Computed values

According to DFT (PBE), Sn4S5Se2Te (No. 8) has an a-axis length of 13.10 angstrom, a lattice parameter b of 7.689 angstrom and a lattice constant c of 7.640 angstrom.
According to SevenNet-l3i5 (machine-learned potential), the point defect Mo_Nb in NbC (No. 139) (biaxial ε∥ = -0.8% on (001), doping level 1/16) has a ΔE_sub of 1.1 eV.
According to PET-OMat-S (machine-learned potential), the point defect Cu_Pt (next to 4 Ge, 4 Pt and 2 Si) in Pt2GeSi (No. 26) (1/16 substitution) has a ΔE_sub of 1.2 eV.
At the EAM (force field) level, Fe4Ni (No. 139) shows an elastic constant C44 of 157.2 GPa.